{"compound": "BaCaMgSb2", "space_group": "Cmc21", "system": "electrons", "method": "HSE06 + spin-orbit coupling", "300 K Seebeck coefficient when doped to 1e+18 carriers per cubic centimeter [uV/K]": -374, "300 K Seebeck coefficient when doped to 1e+19 carriers per cubic centimeter [uV/K]": -186, "300 K Seebeck coefficient when doped to 1e+20 carriers per cubic centimeter [uV/K]": -56}